{"compound": "NbNi₃", "space_group": "Pm3̄m", "method": "PBEsol", "magnetic moment [μB/atom]": 0.11}
{"compound": "MgPt₂Ni", "space_group": "Cmmm", "system": "+2.25% shear strain between [010] and [100]", "method": "LDA", "magnetic moment [μB/atom]": 0.00}
{"compound": "CaNi4O8", "space_group": "R-3m", "system": "+1.5% biaxial strain in the (0001) plane", "method": "optB86b-vdW+U", "magnetic moment [μB/atom]": 0.15}
{"compound": "ScTi", "space_group": "P3̄m1", "system": "4 + 4 superlattice", "method": "HSE06", "magnetic moment [μB/atom]": 0.28}
{"compound": "Co₂Al₂SiGe", "space_group": "Imma", "method": "GAM", "magnetic moment [μB/atom]": 0.03}
{"compound": "Mn₃Mo", "space_group": "Immm", "system": "-1.6% biaxial strain in the (001) plane", "method": "TM", "magnetic moment [μB/atom]": 0.85}
{"compound": "Ba₂V₂Se₂OF₂", "space_group": "I4/mmm", "method": "LDA+U", "remark": "not the ground state", "magnetic moment [μB/atom]": 0.67}
{"compound": "Mn₂Ge", "space_group": "P6₃/mmc", "method": "OFR2", "magnetic moment [μB/atom]": 1.46}
{"compound": "CoMoN₂", "space_group": "P6₃mc", "method": "PBEsol+SOC", "magnetic moment [μB/atom]": 0.61}
{"compound": "Mn₂AlPd₉", "space_group": "P3̄m1", "method": "PBEsol+SOC", "magnetic moment [μB/atom]": 0.70}
{"compound": "MnIrCoGe", "space_group": "F-43m", "system": "at 12 GPa", "method": "WC", "magnetic moment [μB/atom]": 1.25}
{"compound": "Co₅As", "space_group": "Cmmm", "method": "HSE06", "remark": "doubtful: the cell isn't fully relaxed", "magnetic moment [μB/atom]": 1.70}
{"compound": "LaPrPt10", "space_group": "Immm", "method": "LDA+U", "magnetic moment [μB/atom]": 0.17}
{"compound": "ThCr2Si2-type GdIr₂Si₂", "system": "+2% biaxial strain in the (001) plane, other dimensions held", "method": "PBEsol", "magnetic moment [μB/atom]": 0.00}
{"compound": "Mn3AuN", "space_group": "P-4m2", "method": "optB88-vdW", "magnetic moment [μB/atom]": 0.00}
{"compound": "IrPd5As", "space_group": "P4/mmm", "method": "PBEsol", "magnetic moment [μB/atom]": 0.18}